DFT results

fluorine-terminated m-HfO2(-111) with a F surface density of 18.3 nm⁻², reaction HfH4* → Hf vacancy + HfH4(g) at a top Hf atom (originally bonded to 6 F; already out on the surface, 6.3 Å from its lattice site), 1.31 nm² supercell with the surface rebuilt by HSE06-D3(BJ)//r²SCAN+rVV10 (remark: not checked against measurements; the last uptake includes an O atom's return to its site; the surface has many rebuilt forms, and lower ones may exist; the surface is metastable, as it has a lower form) -> energy required for desorption of the etch product 4.15 eV
LaCl3(10-10) slab, reaction La(N2H4)2* + 3 Cl* → La vacancy + LaCl3(N2H4)2(g) at a top La atom (originally bonded to 8 Cl), surface area of 1.96 nm² per cell by RPBE//r²SCAN+rVV10 (remark: not checked against measurements; a state may be metastable) -> energy required for desorption of the etch product 1.39 eV
α-AlF3(01-12) at its sixfold-coordinated site, reaction Al(THF)2* + 3 F* → Al vacancy + AlF3(THF)2(g) at a top Al atom (originally bonded to 6 F), surface area of 1.92 nm² per cell by ωB97M-V//r²SCAN+rVV10 (remark: not checked against measurements; a state may be metastable) -> energy required for desorption of the etch product 5.05 eV
GaF3(01-12) at its sixfold site, reaction Ga(OCH3)* + 2 F* → Ga vacancy + GaF2(OCH3)(g) at a top Ga atom (originally bonded to 6 F), 2.01 nm² cell by RPBE//r²SCAN+rVV10 (remark: not checked against measurements; a state may be metastable) -> energy required for desorption of the etch product 2.24 eV